According to DFT-PBE, Li2ZrF6 (space group No. 162) has a lowest optical phonon at the zone centre (negative if imaginary) of 161.9 cm⁻¹, a mean electronic relative permittivity of 2.323, a long-wavelength refractive index (mean over directions) of 1.524 and a birefringence (extraordinary less ordinary index) of 0.012.

At the PET-MAD-S 1.6 (machine-learned potential) level, InGaO3 (space group R3c) (+0.8% biaxial strain in the (0001) plane) shows a lowest optical phonon at the zone centre (negative if imaginary) of 141.9 cm⁻¹.

At the GFN1-xTB (tight binding) level, wurtzite InN (space group P63mc) (+1.2% biaxial strain in the (0001) plane) shows a lowest optical phonon at the zone centre (negative if imaginary) of 67.51 cm⁻¹.

At the optB88-vdW level, HfMoN2 (space group No. 187) shows a lowest optical phonon at the zone centre (negative if imaginary) of 81.88 cm⁻¹.

According to DFT (LDA), In2PAs (space group No. 115) (+4.5% uniaxial strain along [001]) has a lowest optical phonon at the zone centre (negative if imaginary) of 57.78 cm⁻¹.

According to SevenNet-0 (machine-learned potential), Nb2S5 (space group No. 139) has a lowest optical phonon at the zone centre (negative if imaginary) of -93.35 cm⁻¹.

According to DFT-PBEsol, Heusler Rh2CuSn (space group Fm-3m) (+3.6% biaxial strain in the (001) plane) has a lowest optical phonon at the zone centre (negative if imaginary) of 141.1 cm⁻¹.

At the DFT-PBEsol level, SnSi3O8 (space group Immm) shows a lowest optical phonon at the zone centre (negative if imaginary) of 120.3 cm⁻¹.

According to GFN1-xTB (tight binding), CV2 (space group P-3m1) (+2.25% biaxial strain in the (0001) plane) has a lowest optical phonon at the zone centre (negative if imaginary) of 144.7 cm⁻¹.

At the DFT-PBEsol level, ScZnInO4 (space group No. 160) (-1.6% uniaxial strain along [11-20]) shows a lowest optical phonon at the zone centre (negative if imaginary) of 78.84 cm⁻¹.

At the PBE+D3(BJ) level, InGaN2 (space group No. 160) shows a lowest optical phonon at the zone centre (negative if imaginary) of 98.59 cm⁻¹.

At the PET-OMat-S (machine-learned potential) level, Mg2Pb (space group No. 225) (-1.5% uniaxial strain along [001]) shows a lowest optical phonon at the zone centre (negative if imaginary) of 162.8 cm⁻¹.